First-principles data

triclinic Na7Fe9O18 (sodium iron oxide) in No. 2, (001)-oriented surface | r²SCAN+U+rVV10 | surface energy 0.8 J m-2
tetragonal W2CoGe (tungsten cobalt germanide) in No. 129 | r²SCAN | volume per atom 15 A^3/atom
orthorhombic intermetallic Re4MnIr5 in No. 51 | r²SCAN | volume per atom 14 A^3/atom
tetragonal intermetallic La2Bi (001) in No. 139 | r²SCAN+rVV10 | work function φ 2.4 eV